DFT results

Crystal  Space group  System  Theory  Remark  Dissociative chemisorption energy of CO2 with fragments on neighbouring sites at the RPBE level [eV]
Cd2PbAs4  Pnma  (001) surface  RPBE  on (001), C nearest to Cd, O to As and Cd  1.75
In3GaBi4  P-43m  (110)-oriented surface  RPBE  on the InGaBi2 side of (110), C nearest to Ga, O to Bi and Ga  1.36
TiZnAl2  P4/mmm  (111) surface  RPBE  on (111), C next to Ti, O to Al, Ti and Zn  -1.30
Nb6Ni7 mu phase  -  (0001)-oriented surface  RPBE  on the NbNi side of (0001), next to Nb and Ni  -2.95
Sm2Cd7  P-3m1  (0001)-oriented surface  RPBE  on (0001), C nearest to Cd, O to Cd and Sm  0.76
ErAu2  I4/mmm  (110)-oriented surface  RPBE  on (110), C next to Er, O to Au and Er  0.84